Computed values

formula  space group  case  functional  remark  result
amorphous 4:1:1 indium-gallium-zinc oxide  -  O atom (neighbours Ga at 1.84 Å (which has 4 O), Zn at 1.87 Å (4 O), In at 2.15 Å (5 O)), defect-free, quenched sample 4, 1 eV broadening, energy scale calibrated to ZnO's measured peak  r2SCAN with half a core hole  such values missed their lab check; a learned potential made the glass  onset of the O K-edge absorption (where the cross-section reaches 0.25 Mb) 532.13 eV; centroid of the O K-edge absorption (over 528 to 548 eV) 539.02 eV; peak energy of the O K-edge absorption (1st of 4 peaks) 533.8 eV; peak energy of the O K-edge absorption (2nd of 4 peaks) 535.5 eV; peak energy of the O K-edge absorption (3rd of 4 peaks) 536.9 eV; peak energy of the O K-edge absorption (4th of 4 peaks) 547.0 eV
isolated neutral Fe–Ru diatomic system  -  lowest electronic state found, classical scattering by the repulsive part of the potential, Fe striking Ru at rest, by laboratory energy  scalar-relativistic r2SCAN  not checked against measurements  nuclear stopping cross section (at 155 eV) 256 eV Å²; nuclear stopping cross section (at 466 eV) 503 eV Å²; nuclear stopping cross section (at 1553 eV) 968 eV Å²; nuclear stopping cross section (at 4658 eV) 1560 eV Å²
Pd  Fm-3m  C interstitial defect (C_i), under 1 bar each of CH4 and H2, if no compound forms  RPBE on rescaled r2SCAN geometries  the same calculation in r2SCAN missed its lab check on heats of solution; run without spin, though r2SCAN would give the crystal moments  log10 of the solubility in C atoms per host atom (100 °C) -14.2; log10 of the solubility in C atoms per host atom (400 °C) -5.5
gas-phase reaction Y(NEtMe)3 → Y(NEtMe)2 + NEtMe  -  -  a collision-limit estimate on CCSD(T)//PBE0-D3(BJ)  not checked against measurements  log10 of an upper bound on the high-pressure rate constant in s⁻¹ (200 °C) -18.0; log10 of an upper bound on the high-pressure rate constant in s⁻¹ (300 °C) -11.2; log10 of an upper bound on the high-pressure rate constant in s⁻¹ (400 °C) -6.5
unsupported w-GaN(10-10) film (P6_3mc, 6 cation layers)  -  2×1 cell, with 2 H2O taken up on each face per 33 Å² cell  one-shot HSE06 on r2SCAN+rVV10 orbitals and geometries  not checked against measurements; sensitive to the arrangement of H; the k-mesh can miss a band edge  ionisation energy (mean of both faces) 7.04 eV; electron affinity (mean of both faces) 3.54 eV; calculated band gap (counting any surface states) 3.50 eV
amorphous 5:1:6 indium-gallium-zinc oxide  -  Zn atom (bonded to 4 O; 2.94 Å from the defect) at interstitial H (charge -1; as a hydroxyl; nearest metals Zn at 2.4 Å, Zn at 2.5 Å, In at 2.5 Å, Zn at 2.5 Å and In at 2.9 Å)  DFT-r2SCAN  not checked against measurements; a learned potential made the glass; metals trap two of the electrons, and in HSE06 such forms are almost never as stable as charge +1; includes a lasting rearrangement of the glass; without the cell's charged background, about 0.2 eV higher per unit of positive charge; with the core hole its sign may differ  initial-state Zn 1s binding-energy shift (relative to its element's mean in the defect-free film) 0.01 eV; initial-state Zn 1s binding-energy shift (relative to the same atom without the defect) 0.03 eV
β-Si3N4(0001) with 6.0 OH and 6.0 NH per nm², carrying the product of O-H* + MoOF4 → O-MoOF3* + HF  -  reaction MoOF3* + H2 → MoHOF2* + HF, 1.50 nm² cell, gas at 10 Pa  transition-state theory on rev-vdW-DF2//r2SCAN+rVV10  not checked against measurements; the precursor's own reaction is doubtful; the slab has a lower form  log10 of the net rate per site in s⁻¹, ignoring competing reactions (150 °C) -15.2; log10 of the net rate per site in s⁻¹, ignoring competing reactions (250 °C) -11.8; log10 of the net rate per site in s⁻¹, ignoring competing reactions (350 °C) -9.5; log10 of the net rate per site in s⁻¹, ignoring competing reactions (450 °C) -7.9
the reaction Al(hfac)I2* → AlI2* + hfac* on Al-terminated θ-CuAl2(001)  -  hfac: hexafluoroacetylacetonate  harmonic transition-state theory on optB88-vdW//rev-vdW-DF2  the same calculation in rev-vdW-DF2 missed its lab check on barriers  log10 of the reaction probability per collision from the gas (300 °C) 0.0
quartz (SiO2)  P3221  Pt interstitial defect (Pt_i), net spin 1 μB at charge -1 and 0 μB at charge -2, in a metastable form at charge -2  HISS  one charge is never the lowest (negative U); such values missed their lab check  emission width at 0 K (hole capture at charge -2) 0.54 eV
the gas-phase dissociative electron attachment e⁻ + SbEt3 → SbEt2⁻ + C2H5  -  -  PBE0-D3(BJ)//ωB97X-D3(BJ)  not checked against measurements  thermochemical threshold energy at 0 K 1.37 eV
diffusion of the Si self-interstitial along the (110) twin boundary in MnP-type NiSi  -  -  DFT-PBEsol  not checked against measurements; the defect's lowest form includes an antisite, and might come apart  segregation energy from the same defect in bulk NiSi (negative if bound) -0.56 eV
InGaZnO4 in the amorphous phase  -  O atom (bonded to 3 In and 1 Zn; 3.56 Å from the defect) at interstitial H (charge -1; as a hydroxyl; nearest metals Ga at 2.6 Å, Zn at 2.6 Å, Zn at 2.7 Å, In at 3.0 Å and Ga at 3.2 Å)  LAK on r2SCAN geometries  such values missed their lab check; a learned potential made the glass; it may ionize in a larger cell; metals trap two of the electrons, and in HSE06 such forms are almost never as stable as charge +1; includes a lasting rearrangement of the glass  quadrupole coupling C_Q of ¹⁷O -1.89 MHz